Calculated properties

Mg4La3 (I4/mmm)
functional: r²SCAN
average DOS within approximately ±0.2 eV of the Fermi level: 0.914 states/eV per atom

Sr3NBi (P63/mmc), (11-20) surface, 14.5 Å film
functional: r²SCAN
⟨dNN⟩: 2.697 Å
slab thickness between the outermost nuclei: 13.88 Å
minimum interatomic distance: 2.421 Å

orthorhombic BaSrAu4 (Immm), (100)-oriented surface, 7.1-Å-thick slab
functional: BEEF-vdW
E_vac − EF: 3.5 eV

tetragonal RhCu3Pd2 (P4/mmm)
functional: PET-OMat-S (machine-learned potential)
atomic volume: 13 Å³ per atom

TaW3S4Se4 (Imm2), neutral W vacancy (next to 4 S and 2 Se), 24-atom cell
functional: r²SCAN+D3(BJ)
avg. 1NN radial relaxation around the defect (+ outward, − inward): 0.056 Å
largest atomic shift in the host crystal: 0.096 Å

orthorhombic La2AuCu (Pmn2_1), (110)-oriented surface, 7.9-Å-thick slab
functional: HSE12
average DOS within approximately ±0.2 eV of the Fermi level: 0.689 states/eV per atom

monoclinic Sr2AuIn3 (Cm), Tl replacing In (site 3 of 3), site fraction 1/12
functional: r²SCAN
substitutional energy: 0.3 eV

Pd2Zn5, (100) thin film, thickness of about 13 Å, with substitution of the outermost Zn by Mg
functional: r²SCAN
E_vac − EF: 4.0 eV

ScZnIn2, (001) thin film, ~7 Å slab cut parallel to {0001} of the hexagonal parent structure, with Hg occupying the outermost In sites
functional: WC
average DOS within approximately ±0.2 eV of the Fermi level: 0.582 states/eV per atom

Pt2Ni3CuAl6 (Cm), Ga substituting for Pt (next to 8 Al, 1 Cu, 4 Ni and 1 Pt), 1 in 6
functional: HSE06
remark: doubtful: it includes the strain energy of another functional's geometry
substitutional energy: 2.8 eV

orthorhombic VWMo2Si8 (Cmm2)
functional: MGGAC
average DOS within approximately ±0.4 eV of the Fermi level: 0.246 states/eV per atom

RhCoNi2Ag2 (P1)
functional: HSE06
net spin moment: 0.8 Bohr magnetons per atom

orthorhombic Zr3B4 (Immm), neutral Zr monovacancy (12-fold site), 35-atom host supercell
functional: r²SCAN
average DOS within approximately ±0.4 eV of the Fermi level: 0.481 states/eV per atom

rhombohedral NiIn4 (R-3m)
functional: r²SCAN
a: 7.029 Å
unit-cell edge length c: 8.546 Å

orthorhombic MnGaB (Cmmm)
functional: optB88-vdW
average DOS within approximately ±0.2 eV of the Fermi level: 0.452 states/eV per atom

monoclinic ferrous pyrophosphate (C2/m), (010)-oriented surface, 11.9-Å-thick slab
functional: optPBE-vdW
remark: doubtful: the cells may differ in a second way, such as a distortion that only some of them made, so their differences needn't come from the stated change
EA: 4.5 eV

SbTe (P-3m1)
functional: optPBE-vdW
calculated E_LUMO − E_HOMO: 0.000 eV

hexagonal Rb2NaAs (P6_3/mmc)
functional: MACE-MPA-0 (machine-learned potential)
B0: 11 GPa

BaCaAsF (P4/nmm), (101) surface, 8.4 Å film
functional: HSE06
remark: doubtful: the cells may differ in a second way, such as a distortion that only some of them made, so their differences needn't come from the stated change
ionization potential: 3.7 eV

fluorite-type cobalt disilicide, Cd replacing Si, 25% Cd doping
functional: r²SCAN
a: 5.546 Å
average distance from the dopant site to its 4 nearest neighbors: 2.518 Å
volume change per atom: 13.56 %

tetragonal Sr2SnSb2 (P4/mbm), (100)-oriented surface, 12.3-Å-thick slab
functional: PBEsol
E_surf: 0.5 J m-2

orthorhombic In4AlPSb4 (Imm2), (100)-oriented surface, 6.7-Å-thick slab
functional: HSE06
calculated minimum direct energy gap: 0.999 eV

tetragonal MgSc2Pd3 (P4/mmm), (101)-oriented surface, 9.3-Å-thick slab
functional: PBEsol
E_surf: 1.7 J m-2

CaB2S4 (Cc), neutral S vacancy (site 4 of 4), 42-atom cell, from the pure elements
functional: N12
remark: doubtful: it includes the strain energy of another functional's geometry
formation energy: 1.3 eV